Simulation summary

Within r²SCAN, Hf4ZnC2N in R-3m is found to have a formation energy of -1.1 eV/atom.

Within r²SCAN, Na4CmO4 in C2/m is found to have a formation energy of -2.0 eV/atom.

Within r²SCAN, orthorhombic ZrWSi in No. 62 is found to have a formation energy of -0.7 eV/atom.

Within r2SCAN+U, triclinic CuMnIrO6 in No. 2 is found to have a formation energy of -1.1 eV/atom.

Within r2SCAN+rVV10, monoclinic CuAlCl5 in No. 15 is found to have a formation energy of -1.3 eV/atom.

monoclinic Ca2FeNb2O8 in No. 15 was studied in r2SCAN+U, where its formation energy equals -2.9 eV/atom.

triclinic C10H18Cl4CuN4 in No. 2 was studied in r2SCAN+rVV10, where its formation energy equals -0.3 eV/atom.

Within r2SCAN+rVV10, rhombohedral Ag3RuCl8 in No. 166 is found to have a formation energy of -0.7 eV/atom.

Within r²SCAN, orthorhombic Ag3Au3Zn2 in No. 63 is found to have a formation energy of -0.1 eV/atom.

hexagonal FeRu6P4 in No. 187 was studied in r²SCAN, where its formation energy equals -0.4 eV/atom.

Within r2SCAN+U, Rb3PuCl6 in P21/c is found to have a formation energy of -2.4 eV/atom.

Within r²SCAN, triclinic Cs4U3Mo3O20 in No. 1 is found to have a formation energy of -2.7 eV/atom.

Within r²SCAN, Ba2CaCu4O8 in Cmmm is found to have a formation energy of -1.7 eV/atom.

Within r²SCAN, hexagonal Hf2Co4P3 in No. 189 is found to have a formation energy of -0.9 eV/atom.

C10H8BrNO2 in P-1 was studied in r2SCAN+rVV10, where its formation energy equals -0.2 eV/atom.

monoclinic Cr3RuRh6 in No. 11 was studied in r²SCAN, where its formation energy equals -0.1 eV/atom.

rhombohedral RbGeBr3 in No. 160 was studied in r2SCAN+rVV10, where its formation energy equals -1.2 eV/atom.

Within r²SCAN, monoclinic Na3PaHf2Se6 in No. 12 is found to have a formation energy of -1.5 eV/atom.

Within r²SCAN, hexagonal Mg3RuAg2In3 in No. 189 is found to have a formation energy of -0.2 eV/atom.

Within r²SCAN, hexagonal CrRuAs in No. 189 is found to have a formation energy of -0.3 eV/atom.

Within r²SCAN, rhombohedral Zr2BiP in No. 160 is found to have a formation energy of -1.1 eV/atom.

Ba8IrPd3 in C222 was studied in r²SCAN, where its formation energy equals -0.4 eV/atom.

Within r2SCAN+rVV10, triclinic C26H46O4 in No. 2 is found to have a formation energy of -0.2 eV/atom.

Within r²SCAN, monoclinic CaAgZn in No. 12 is found to have a formation energy of -0.3 eV/atom.